Formula & Space group & Case & Functional & Remark & Result & measured \\
\hline
cubic YAg2Sn & Fm-3m, No. 225 & - & LAK & - & D(E) averaged from about 0.2 eV below to about 0.2 eV above EF 0.324 states/eV per atom; average vF 8.168 10⁵ m/s; arithmetic mean of the Voigt and Reuss shear moduli 12.22 GPa; aggregate Young's modulus Y (VRH) 34.59 GPa; elastic tensor component C11 70.79 GPa; elastic tensor component C12 66.58 GPa & - \\
cubic Co2P & Fm-3m, No. 225 & in the Ir2P lattice & r2SCAN meta-GGA & doubtful & D(E) averaged from about 0.2 eV below to about 0.2 eV above EF 0.679 states/eV per atom & - \\
anti-CdI2-type Ag2F & - & +1% uniaxial strain parallel to [1-100] & RPBE & - & D(E) averaged from about 0.2 eV below to about 0.2 eV above EF 0.132 states/eV per atom; direction-averaged Drude plasma frequency 4.394 eV; (ρλ)_avg over directions 25.10 10⁻¹⁶ Ω m²; E_strained − E_unstrained 0.152 meV atom⁻¹; stress along the uniaxial loading direction (positive for tension) 0.351 GPa & - \\
B2 RuAl & Pm-3m, No. 221 & - & GGA-PBE & - & D(E) averaged from about 0.2 eV below to about 0.2 eV above EF 0.774 states/eV per atom; average vF 5.665 10⁵ m/s; direction-averaged Drude plasma frequency 7.852 eV; (ρλ)_avg over directions 5.540 10⁻¹⁶ Ω m² & - \\
L12 TiZn3 & Pm-3m, No. 221 & - & GGA-PBE & - & D(E) averaged from about 0.2 eV below to about 0.2 eV above EF 0.805 states/eV per atom; average vF 3.561 10⁵ m/s & - \\
tetragonal MoZrTiN3 & I4mm, No. 107 & in the HfZrTiN3 lattice & SCAN & - & D(E) averaged from about 0.2 eV below to about 0.2 eV above EF 0.450 states/eV per atom & - \\
Ag & - & - & WC & - & D(E) averaged from about 0.2 eV below to about 0.2 eV above EF 0.259 states/eV per atom; average vF 14.48 10⁵ m/s; direction-averaged Drude plasma frequency 9.267 eV; (ρλ)_avg over directions 8.453 10⁻¹⁶ Ω m² & plasma energy 9 eV \\
cubic SrLi & Pm-3m, No. 221 & - & r2SCAN meta-GGA & - & D(E) averaged from about 0.2 eV below to about 0.2 eV above EF 0.969 states/eV per atom; average vF 5.161 10⁵ m/s; direction-averaged Drude plasma frequency 4.896 eV; (ρλ)_avg over directions 12.89 10⁻¹⁶ Ω m² & - \\